{"compound": "α-cristobalite SiO2(101) with 4.9 single silanols per nm²", "system": "reaction O-WCl5* + H2O → O-WCl4(OH)* + HCl (co-reactant's ligand exchange; following O-H* + WCl6 → O-WCl5* + HCl; the grafted W is bonded to one O of the surface), 1.63 nm² cell", "method": "transition-state theory on rev-vdW-DF2//r2SCAN+rVV10", "remark": "r2SCAN+rVV10 missed its lab check on barriers", "log10 of the reaction rate per free site (s⁻¹) from the gas phase at 1 Torr and 100 °C": -5.8, "log10 of the reaction rate per free site (s⁻¹) from the gas phase at 1 Torr and 200 °C": -4.3, "log10 of the reaction rate per free site (s⁻¹) from the gas phase at 1 Torr and 300 °C": -3.3, "log10 of the reaction rate per free site (s⁻¹) from the gas phase at 1 Torr and 400 °C": -2.5, "log10(k/s⁻¹) from the adsorbed state at 100 °C": -3.8, "log10(k/s⁻¹) from the adsorbed state at 200 °C": -0.5}
{"compound": "adsorbate-free Ge(100) reconstructed p(2×2) with buckled dimers", "system": "reaction H2O → OH* + H* (dissociative adsorption), slab model with a 1.28 nm² lateral cell", "method": "transition-state theory on rev-vdW-DF2//r2SCAN+rVV10", "remark": "r2SCAN+rVV10 missed its lab check on barriers", "log10 of the reaction rate per free site in s⁻¹ from the gas at 1 Torr and 100 °C": -0.7, "log10 of the reaction rate per free site in s⁻¹ from the gas at 1 Torr and 200 °C": -0.2, "log10 of the reaction rate per free site in s⁻¹ from the gas at 1 Torr and 300 °C": 0.1, "log10 of the reaction rate per free site in s⁻¹ from the gas at 1 Torr and 400 °C": 0.4, "log10(k/s⁻¹) from the adsorbed state at 100 °C": 3.9, "log10(k/s⁻¹) from the adsorbed state at 200 °C": 5.5}
{"compound": "Si(100)-(2×1), with one H on each dimer atom", "system": "reaction Si-H* + WCl5 → Si-WCl4* + HCl (ligand exchange on a hydrogen-ended surface), 1.18 nm² cell", "method": "transition-state theory on r2SCAN+rVV10", "remark": "not checked against measurements", "log10 of the reaction rate per free site (s⁻¹) from the gas phase at 1 Torr and 100 °C": -3.4, "log10 of the reaction rate per free site (s⁻¹) from the gas phase at 1 Torr and 200 °C": -2.7, "log10 of the reaction rate per free site (s⁻¹) from the gas phase at 1 Torr and 300 °C": -2.2, "log10 of the reaction rate per free site (s⁻¹) from the gas phase at 1 Torr and 400 °C": -1.8, "log10(k/s⁻¹) from the adsorbed state at 100 °C": -0.4, "log10(k/s⁻¹) from the adsorbed state at 200 °C": 2.4}